Computed values

1. gas-phase reaction LaCl3(OMe2) → LaCl3 + Me2O: PBE0-D3(BJ) La-O bond distance to the departing ligand in the reactant complex 2.475 Å, total Wiberg-Mayer bond order to the dissociating ligand 0.35, relaxed force constant of the cleaved bond, before cleavage 77 N/m, net charge on the dissociating ligand in the undissociated reactant from Bader analysis 0.06 e, D_e to unrelaxed fragments 120 kJ mol⁻¹